Computed values

Q: What does r2SCAN with half a core hole give for an O atom (neighbours Zn at 1.92 Å (which has 4 O), Ga at 1.99 Å (5 O), In at 2.05 Å (4 O), Zn at 2.14 Å (5 O); 1.76 Å from the defect) at an O vacancy (charge +2; the missing O was bonded to 2 In and 2 Zn; nearest metals Zn at 1.6 Å, Zn at 1.9 Å, In at 2.5 Å, In at 2.6 Å and Ga at 3.0 Å) in melt-quenched amorphous InGaZnO4 (quench rate 270 K/ps) (1 eV broadening, energies calibrated against the measured ZnO peak) (remark: such values missed their lab check; a learned potential made the glass; includes a lasting rearrangement of the glass)?
A: The onset of the O K-edge absorption (where the cross-section reaches 0.25 Mb) is 531.67 eV, the centroid of the O K-edge absorption (over 528 to 548 eV) is 539.06 eV, the peak energy of the O K-edge absorption (1st of 5 peaks) is 534.0 eV, the peak energy of the O K-edge absorption (2nd of 5 peaks) is 540.6 eV, the peak energy of the O K-edge absorption (3rd of 5 peaks) is 542.0 eV and the peak energy of the O K-edge absorption (4th of 5 peaks) is 544.0 eV.